DFT results

With PBEsol, we obtain for CsK₃SeS₅ (space group Cm, monoclinic) a mean distance from Se to its nearest neighbour of 2.244 Å and a mean distance from S to its nearest neighbour of 2.158 Å.
With PBE, we obtain for Na3SbSe2S2 (space group Fmm2) a mean distance from Se to its nearest neighbour of 2.519 Å.
With rVV10, we obtain for Sn₂Pb₂Ge₄SeS₇ (space group Cm, monoclinic) a mean distance from Se to its nearest neighbour of 2.548 Å and a mean distance from S to its nearest neighbour of 2.484 Å.